Simulation summary

r2SCAN+rVV10 gives amorphous (HfO<sub>2</sub>)<sub>0.537</sub>(ZrO<sub>2</sub>)<sub>0.32</sub>(Ta<sub>2</sub>O<sub>5</sub>)<sub>0.074</sub>(Al<sub>2</sub>O<sub>3</sub>)<sub>0.069</sub> (remark: a learned potential made the glass) a 300 K min. thermal conductivity (Cahill-Pohl) of 0.94 W/m·K, a Cahill minimum lattice thermal conductivity κ<sub>min</sub> at high temperature of 1.1 W/m·K, a longitudinal acoustic (LA) sound velocity v<sub>LA</sub> of 4.98 km/s and a shear wave speed of 2.57 km/s. r2SCAN+rVV10 predicts that amorphous (ZrO<sub>2</sub>)<sub>0.475</sub>(TiO<sub>2</sub>)<sub>0.42</sub>(Nb<sub>2</sub>O<sub>5</sub>)<sub>0.105</sub> (remark: a learned potential made the glass) has a 300 K min. thermal conductivity (Cahill-Pohl) of 1.1 W/m·K, a Cahill minimum lattice thermal conductivity κ<sub>min</sub> at high temperature of 1.3 W/m·K, a longitudinal acoustic (LA) sound velocity v<sub>LA</sub> of 5.86 km/s and a shear wave speed of 3.11 km/s. r2SCAN+rVV10 gives amorphous C51H49 at 1.513 g/cm³ (remark: a learned potential made the glass) a 300 K min. thermal conductivity (Cahill-Pohl) of 1.6 W/m·K, a Cahill minimum lattice thermal conductivity κ<sub>min</sub> at high temperature of 2.1 W/m·K, a longitudinal acoustic (LA) sound velocity v<sub>LA</sub> of 7.08 km/s and a shear wave speed of 3.58 km/s. r2SCAN+rVV10 gives amorphous (ZnO)<sub>0.511</sub>(SnO<sub>2</sub>)<sub>0.402</sub>(Ga<sub>2</sub>O<sub>3</sub>)<sub>0.087</sub> (remark: a learned potential made the glass) a 300 K min. thermal conductivity (Cahill-Pohl) of 0.98 W/m·K, a Cahill minimum lattice thermal conductivity κ<sub>min</sub> at high temperature of 1.1 W/m·K, a longitudinal acoustic (LA) sound velocity v<sub>LA</sub> of 5.28 km/s and a shear wave speed of 2.65 km/s.